Computed values

crystal	space group	case	functional	remark	magnetization M [Bohr magnetons per atom]	experimental value
Fe2 O5 Sr3	Immm, no. 71	-	r2SCAN+rVV10	-	0.74	-
gamma′-Ni3Al	Pm-3m	+1.6% biaxial strain in the (001) plane	LDA	doubtful: the smearing may have much effect on the result	0.00	unstrained Ni3Al (Pm-3m): saturation moment per atom 0.0563 μB (magnetization measurement)